Computed values

With r2SCAN with HSE06 band edges, we obtain for K on the Ba site in NiAs-type BaO a zero-phonon line for electron capture in charge state 0 of 3.36 eV, a Franck–Condon relaxation energy on electron trapping by the 0 charge state of 0.72 eV, an average phonon energy for electron capture in charge state 0 of 33 meV, a lower-bound estimate of the Huang–Rhys parameter S for electron trapping in charge state 0 of 21.8, a classical barrier for nonradiative electron capture in the 0 charge state of 2.45 eV and a photoluminescence peak energy for radiative recombination of a conduction-band electron with the defect in charge state 0 of 2.65 eV.
With r²SCAN, we obtain for Cu1 Sc2 Zr1(100) (space group P4/mmm) (terminated by a half layer of Sc, with ZrCu beneath) a work function φ of 3.57 eV.
With r2SCAN with HSE06 band edges, we obtain for a native Sc interstitial in Mo1 O12 Sc6 (space group R-3) (remark: further charges may be stable) a zero-phonon line energy E_ZPL for capture of a hole by the defect with charge +2 of 3.00 eV, a structural relaxation energy after a defect of charge +2 captures a hole of 1.07 eV, a free-to-bound emission peak (radiative hole capture, initial q = +2) of 1.92 eV and an emission linewidth at 300 K for hole capture by the +2 charge state of 0.69 eV.
Calculations on a random alloy of SrMg2Sb0.476As1.524 (space group P-3m1) with HSE yield a separation between the VBM and the conduction-band edge close to wave vector (0, 0.42, 0.38) of 2.01 eV.
Calculations on a dilute V solute in NbSiAs (space group P4/nmm) with r²SCAN (remark: it replaces Nb) yield a ΔH_soln (at solute saturation) of 0.26 eV and a relaxation volume ΔV_rel of -5.2 Å³ per solute atom.
With r²SCAN, we obtain for a dilute Pd solute in Co2Ta9S6 (space group P-62m) (remark: it replaces S; with a chemical potential of -2.12 eV for the replaced atom) a solution energy referenced to the solute's elemental chemical potential of 0.19 eV.
With r2SCAN+U, we obtain for the (100) surface of BiCoO(AsO4) (space group P-1) (ending in BiO over O) a site-projected magnetic moment of the outermost Co atoms of 2.55 Bohr magnetons.
Calculations on ordered In1.5Ga0.5O3(110) (space group Ia-3) (InO2-terminated, with Ga2O2 beneath, from the bulk band edges) with r²SCAN yield an electron affinity χ of 4.94 eV.
With r2SCAN with HSE06 band edges, we obtain for a native Sn interstitial in Hf3 O8 Sn1 (space group P2) (remark: further charges may be stable) an emission linewidth at 300 K for hole capture by the +2 charge state of 0.71 eV.
Calculations on the (100) surface of TaNb2Mn3 (space group P4/mmm) (ending in 3 Mn over TaNb2) with r²SCAN yield a work function φ of 3.84 eV.
Calculations on δ-GeS2(112) (space group I41/acd) (terminated by 0.5 S (out of 5 S), with Ge, 4.5 S (out of 5 S) and 3 S beneath, from the bulk band edges) with r2SCAN+rVV10 yield an ionization energy of 7.01 eV.
With r²SCAN, we obtain for the (11-20) surface of SrC2O2N2 (space group R3c) (ending in O over O and Sr) an E − E_VBM of occupied surface states of 0.33 eV and a half the trace of the surface stress tensor (tensile positive) of 0.5 N/m.